Simulation summary

formula; symmetry; system; functional; remark; result
orthorhombic GeSiO4; Cmmm; nitrogen at the oxygen position (next to 1 Ge and 2 Si), 1 out of 16; PBEsol; doubtful; theoretical largest E_g near the Fermi energy 1.855 eV
orthorhombic InAlN2 (1 0 0); Pna21; slab thickness = 14.4 Å; PBE; -; "average nearest-neighbour interatomic distance 1.933 Å; film thickness t from the outermost nuclear positions 12.61 Å; minimum atomic pair distance r_min 1.773 Å"